First-principles data

We ran GGA-PBE on Si9H (P-3m1) and found that its enthalpy of formation is 0.02 eV/atom. When FeNi6Ge (iron nickel germanide) (#225) is calculated with r²SCAN, the enthalpy of formation is -0.16 eV/atom. When intermetallic Hf3RhPt3 (#148) is calculated with r²SCAN, the enthalpy of formation is -1.13 eV/atom. When CsSrCl3 (cesium strontium chloride) (#74) is calculated with r²SCAN, the enthalpy of formation is -2.63 eV/atom.